First-principles data

Q: What does the study of adsorption in HSE06 (starting from r2SCAN+rVV10's structures) give for the (11-20) surface of calcium gallium phosphide (CaGa2P2) (P63/mmc, hexagonal) (slab: large) (remark: at this coverage)?
A: The HSE06 adsorption energy of H is -0.28 eV.

Q: What does the study of adsorption in HSE06 (starting from r2SCAN's structures) give for the (11-21) surface of C40 TaSi2?
A: The HSE06 adsorption energy of H is -0.315 eV.

Q: What does the study of adsorption in HSE06 (starting from r2SCAN's structures) give for the (010) surface of S1 Sc2 Si1 (Cmcm, orthorhombic)?
A: The HSE06 adsorption energy of H is 0.44 eV.

Task: estimate the the study of adsorption in HSE06 (starting from r2SCAN's structures) result for the (110) surface of Rh2Be2Zn intermetallic (I4/mmm, tetragonal).
Answer: HSE06 adsorption energy of H -0.43 eV, adsorption energy E_ads of CO calculated with the HSE06 hybrid functional -1.759 eV and HSE06 adsorption energy difference E_ads(H) − E_ads(CO) 1.33 eV

Task: estimate the the study of adsorption in HSE06 (starting from r2SCAN's structures) result for the (121) surface of perovskite ErCrO3.
Answer: HSE06 adsorption energy of H -0.90 eV

Q: What does the study of adsorption in HSE06 (starting from r2SCAN's structures) give for the (111) surface of L12 TiZn3?
A: The HSE06 adsorption energy of H is -0.37 eV.

Q: What does the study of adsorption in HSE06 (starting from r2SCAN's structures) give for the (10-1) surface of barium zinc oxide (Ba2ZnO3) (C2/c, monoclinic) (remark: at this coverage)?
A: The HSE06 adsorption energy of H is 0.37 eV.

Q: What does the study of adsorption in HSE06 (starting from r2SCAN's structures) give for the (001) surface of Ge1 Sb1 Zr1 (P4/nmm, tetragonal)?
A: The HSE06 adsorption energy of H is -0.20 eV, the adsorption energy E_ads of OH calculated with the HSE06 hybrid functional is 0.216 eV and the HSE06 adsorption energy difference E_ads(H) − E_ads(OH) is -0.41 eV.

Task: estimate the the study of adsorption in HSE06 (starting from r2SCAN's structures) result for the (11-20) surface of bismuth molybdenum oxide (Bi6MoO12) (R-3, rhombohedral).
Answer: HSE06 adsorption energy of H -0.45 eV

Q: What does the study of adsorption in HSE06 (starting from r2SCAN's structures) give for the (101) surface of silver platinum oxide (AgPtO2) (P2/m, monoclinic)?
A: The HSE06 adsorption energy of H is -2.02 eV.

Task: estimate the the study of adsorption in HSE06 (starting from r2SCAN's structures) result for the (110) surface of Zr2Ni2Hg intermetallic (P4/mbm, tetragonal).
Answer: HSE06 adsorption energy of H -1.05 eV

Q: What does the study of adsorption in HSE06 (starting from r2SCAN's structures) give for the (11-21) surface of SmMgAu intermetallic (P-62m, hexagonal)?
A: The HSE06 adsorption energy of H is -0.949 eV.

Q: What does the study of adsorption in HSE06 (starting from r2SCAN's structures) give for the (100) surface of yttrium zinc nitride (Y3ZnN) (Pm-3m, cubic)?
A: The HSE06 adsorption energy of H is -0.87 eV.

Task: estimate the the study of adsorption in HSE06 (starting from r2SCAN's structures) result for the (101) surface of palladium lead arsenide (Pd4PbAs3) (Imm2, orthorhombic) (remark: on one of two sides that nearly tie).
Answer: HSE06 adsorption energy of H -0.128 eV and HSE06 adsorption energy difference E_ads(H) − E_ads(CO) 0.43 eV

Q: What does the study of adsorption in HSE06 (starting from r2SCAN's structures) give for the (001) surface of scheelite-type ZrGeO4?
A: The HSE06 adsorption energy of H is 0.76 eV.

Q: What does the study of adsorption in HSE06 (starting from r2SCAN's structures) give for the (10-11) surface of Rb2Au17 intermetallic (R-3m, rhombohedral) (remark: on one of two sides that nearly tie)?
A: The HSE06 adsorption energy of H is -0.194 eV, the adsorption energy E_ads of CO calculated with the HSE06 hybrid functional is -0.47 eV and the HSE06 adsorption energy difference E_ads(H) − E_ads(CO) is 0.28 eV.

Task: estimate the the study of adsorption in HSE06 (starting from r2SCAN's structures) result for the (001) surface of sodium indium antimonide (NaInSb) (C2/m, monoclinic) (remark: at this coverage).
Answer: HSE06 adsorption energy of H 1.256 eV and HSE06 adsorption energy difference E_ads(H) − E_ads(CO) 1.39 eV

Task: estimate the the study of adsorption in HSE06 (starting from r2SCAN's structures) result for the (0001) surface of Hf2PSe2 (R-3m).
Answer: HSE06 adsorption energy of H 1.17 eV

Q: What does the study of adsorption in HSE06 (starting from r2SCAN+rVV10's structures) give for the (11-20) surface of Al1 Sb1 Te1 Zn1 (R3m, rhombohedral)?
A: The HSE06 adsorption energy of H is 0.43 eV.

Task: estimate the the study of adsorption in HSE06 (starting from r2SCAN's structures) result for the (11-21) surface of SmPdIn intermetallic (P-62m, hexagonal) (remark: on one of two sides that nearly tie).
Answer: HSE06 adsorption energy of H -0.59 eV, HSE06 adsorption energy of S -2.325 eV and E_ads(H) − E_ads(S) (HSE06) 1.74 eV

Task: estimate the the study of adsorption in HSE06 (starting from r2SCAN's structures) result for the (112) surface of CuAu-ordered GaAs0.5P0.5 (P-4m2, tetragonal).
Answer: HSE06 adsorption energy of H 0.43 eV

Q: What does the study of adsorption in HSE06 (starting from r2SCAN's structures) give for the (010) surface of Hg3TeS2 (Cc) (remark: at this coverage)?
A: The HSE06 adsorption energy of H is 0.91 eV.

Task: estimate the the study of adsorption in HSE06 (starting from r2SCAN+rVV10's structures) result for the (010) surface of Ag3Sn2Te4 (C2/c).
Answer: HSE06 adsorption energy of H 0.13 eV

Task: estimate the the study of adsorption in HSE06 (starting from r2SCAN's structures) result for the (102) surface of ordered Hf1.5Zr0.5N (Pm, monoclinic).
Answer: HSE06 adsorption energy of H -1.53 eV

Task: estimate the the study of adsorption in HSE06 (starting from r2SCAN's structures) result for the (0001) surface of Mg1 Ni1 O9 Ti3 Zn1 (P3, trigonal) (remark: on one of two sides that nearly tie).
Answer: HSE06 adsorption energy of H 0.79 eV

Task: estimate the the study of adsorption in HSE06 (starting from r2SCAN's structures) result for the (111) surface of sodium palladium phosphide (Na3Pd20P6) (Fm-3m, cubic).
Answer: HSE06 adsorption energy of H -0.53 eV, HSE06 adsorption energy of S -1.271 eV and E_ads(H) − E_ads(S) (HSE06) 0.74 eV

Task: estimate the the study of adsorption in HSE06 (starting from r2SCAN's structures) result for the (210) surface of zirconium iridium silicide (ZrIrSi) (Pnma, orthorhombic).
Answer: HSE06 adsorption energy of H -0.809 eV

Q: What does the study of adsorption in HSE06 (starting from r2SCAN+rVV10's structures) give for the (001) surface of rubidium molybdenum selenide (Rb2MoSe4) (Pnma, orthorhombic)?
A: The HSE06 adsorption energy of H is 0.47 eV.

Q: What does the study of adsorption in HSE06 (starting from r2SCAN's structures) give for the (001) surface of YRh3Sb (I4mm)?
A: The HSE06 adsorption energy of H is -0.952 eV.

Q: What does the study of adsorption in HSE06 (starting from r2SCAN's structures) give for the (10-10) surface of ordered Mg0.125Cd0.875O (P3m1, trigonal)?
A: The HSE06 adsorption energy of H is -0.91 eV.

Q: What does the study of adsorption in HSE06 (starting from r2SCAN's structures) give for the (010) surface of Ge1 Si1 Ti1 (Cmcm, orthorhombic)?
A: The HSE06 adsorption energy of H is 0.051 eV.

Q: What does the study of adsorption in HSE06 (starting from r2SCAN's structures) give for the (012) surface of titanium molybdenum boride (Ti3MoB4) (Pm, monoclinic) (remark: on one of two sides that nearly tie)?
A: The HSE06 adsorption energy of H is -1.168 eV.